monoclinic HfO2 (space group P21/c), Ta on Hf's site next to interstitial H, charge +1, spin 1/2, about C1 symmetry, nucleus: Hf with 7 O at 2.04 to 2.24 Å, 3.53 Å from the atom with the most spin; DD-PBE0 on HSE06 geometries (remark: this charge is never the stable one); atomic spin population (Voronoi partitioning): 0.005 electrons
wurtzite GaN (space group P63mc), Fe on Ga's site next to Sc on Ga's site, charge 0, spin 5/2, about C1 symmetry, nucleus: Ga with 4 N at 1.94 to 1.95 Å, 3.21 Å from the atom with the most spin; r2SCAN on HSE06 geometries; atomic spin population (Voronoi partitioning): 0.011 electrons